Ca8MgPd2 (C2/m) | r2SCAN | electron occupation of the 4d subshell per palladium atom: 9.7 | E_F-referenced center of mass of the occupied Pd 4d partial DOS: -3.00 eV
Y5Mg4Pd2 (Pbam, orthorhombic) | r2SCAN | volume per atom: 25.2 Å3/atom
Cs2PdC2 (P-3m1) | r2SCAN | m_e*: 0.55 m₀
CaAg6Al4 (P-6m2, hexagonal) | r2SCAN | ρλ along the worst axis: 15.6 ×10⁻¹⁶ Ω m²
SrNiCuGa (R3m, rhombohedral) | r2SCAN | K_0: 67 GPa
Y3CuSnSe7 (P63, hexagonal) | r2SCAN | electron occupation of the 4p subshell per selenium atom: 4.7 | occupied Se 4p band center relative to the valence band maximum: -2.50 eV
C14H18N2O5Zn (C2/c, monoclinic) | r2SCAN+rVV10 shifted to the HSE06 gap | refractive index extrapolated to infinite wavelength: 1.74 | high-frequency dielectric constant: 3.03 | refractive index at a wavelength of 589 nm: 1.77 | long-wavelength birefringence: 0.222 | birefringence (λ = 589 nm): 0.249 | Abbe number: 32
Mg2Cu2Ge (C2/c) | r2SCAN | volume-normalized absorption cross section of a small nanosphere in water (400–700 nm): 13 μm²/μm³ | volume-normalized absorption cross section of a small nanosphere in water (700–1350 nm): 4.9 μm²/μm³
IrPCl2 (P3m1, trigonal) | r2SCAN+rVV10 shifted to the HSE06 gap | direct-transition absorption onset at α = 1 × 10⁴ cm⁻¹: 3.76 eV | computed energy difference ΔE (absorption onset minus band gap): 0.28 eV | direct-transition absorption onset at α = 10 × 10⁴ cm⁻¹: 3.83 eV | α_direct at λ = 589 nm: 0.00 per μm | ideal solar conversion efficiency of a 0.5 micron thick PV cell without phonon-assisted absorption: 0.4 %
Sr2PtAu (P4/mmm, tetragonal) | r2SCAN | ρλ along the worst axis: 17.5 ×10⁻¹⁶ Ω m²
BaIrGe2 (Cmcm, orthorhombic) | r2SCAN | real relative permittivity (n² − k²) at 633 nm: -2.0 | imaginary part of the relative permittivity at 633 nm: 14
Ca4Ru (Ibam) | r2SCAN+rVV10 | real relative permittivity (n² − k²) at 633 nm: -6.0 | imaginary part of the relative permittivity at 633 nm: 10
Pt5Cu2 (C2/c, monoclinic) | r2SCAN | Cu-site V_zz: -0.99 ×10²¹ V/m² | EFG asymmetry (Cu): 0.36 | Cu quadrupolar coupling magnitude: 5.28 MHz | Cu NQR frequency ν_NQR (highest line): 2.70 MHz
GaNb2S4 (Imm2, orthorhombic) | r2SCAN | avg. Im ε_inter for λ from 800 to 2500 nm: 3.1
Sc3HfCu2 (P4/mmm, tetragonal) | r2SCAN | average partial charge on scandium by Bader partitioning: 1.37 e | average partial charge on hafnium by Bader partitioning: -1.01 e | average partial charge on copper by Bader partitioning: -1.55 e
Tl2NpBr2Cl4 (C2/m, monoclinic) | r2SCAN+rVV10 | magnetization M: 0.00 μ_B/atom